According to PET-OMAD-S (machine-learned potential), tetragonal SrScSb in P4/nmm has a bulk modulus of 43 GPa. At the PET-OMat-S (machine-learned potential) level, ScPdP in P-62m shows a bulk modulus of 131 GPa. At the PET-OMAD-S (machine-learned potential) level, rhombohedral CdZnSeTe in R3m shows a bulk modulus of 50 GPa. According to PET-OMAD-S (machine-learned potential), TaIr in P4/mmm has a bulk modulus of 279 GPa.